Calculated properties

* AlN (aluminum nitride), calcium replacing aluminum (CaAl), q = +1, S = 1, approx. Cs point group: HSE06 total spin-up minus spin-down population of the Al atoms -0.01 electrons, total spin-up minus spin-down population of the Ca atoms 0.10 electrons, total spin-up minus spin-down population of the N atoms 1.91 electrons